We ran r2SCAN meta-GGA on neutral Ni on the Fe site (next to 2 Co and 10 Ni) in Fe-Co-Pt-Ni compound Fe3Co2PtNi6 in Pmm2, orthorhombic (supercell size: 48 atoms) and found that its density of electronic states g(E) within roughly 0.4 eV on either side of the Fermi level is 0.618 states/eV per atom, its spin polarisation of the electronic states near the Fermi level is -54.31 %, its total spin moment m_s of the cell is 66.64 μ_B and its highest spin moment of any atom is 3.179 μ_B.
We ran r²SCAN+D3(BJ)-ATM on a H-for-O substitution (next to 3 V) in calcium vanadium oxide (CaV2O5) in P21/m, monoclinic (substitution level 1/20) and found that its total spin moment m_s of the cell is 1 μ_B and its highest spin moment of any atom is 1.067 μ_B.
When WAgCu in I4mm is calculated with SCAN+rVV10 (remark: doubtful: it includes the strain energy of another functional's geometry), the formation energy from the elements is 0.45 eV/atom.
We ran AM05 on SrPt2Zn4 in P42/mnm and found that its density of electronic states g(E) within roughly 0.4 eV on either side of the Fermi level is 0.292 states/eV per atom.